Computed values

r²SCAN on r²SCAN+rVV10 geometries gives a Wulff-shaped particle of α-PbO2-type (Pbcn) TiO2 (Δμ(H2O) of -1.5 eV w.r.t. an isolated water molecule at 0 K, bulk and surface contributions only) (remark: the same calculation in r2SCAN+rVV10 missed its lab check; probably wrong, as the bulk phases come out in the wrong order) an equivalent sphere diameter above which it is more stable than the rutile (P42/mnm) phase (at that phase's density) of 32 nm.